LaYTi2O6 (P4/mmm), on the lattice of LaYAl2O6 by PBE -> average nearest-neighbor distance ⟨d_NN⟩ 2.034 angstrom, average Ti-site bond length (6 nearest neighbors) 1.882 angstrom
ordered Cd₀.₅Zn₀.₅C₂N₂S₂ (I4̄), under uniaxial strain of +2.4% in the [001] direction, other dimensions fixed by PBEsol -> average nearest-neighbor distance ⟨d_NN⟩ 1.459 angstrom, smallest first-neighbour distance of carbon 1.175 angstrom, longest C bond length in the first coordination shell 1.175 angstrom
Bi₃AlN₄ (P4̄3m), at the lattice parameters of Y₃AlN₄ by PBE -> average nearest-neighbor distance ⟨d_NN⟩ 2.038 angstrom, average Bi-site bond length (4 nearest neighbors) 2.318 angstrom
CdZnS2 (Pm), +1.5% biaxial strain in the (001) plane, other dimensions held by PBEsol -> average nearest-neighbor distance ⟨d_NN⟩ 2.400 angstrom, smallest first-neighbour distance of cadmium 2.489 angstrom, longest Cd bond length in the first coordination shell 2.556 angstrom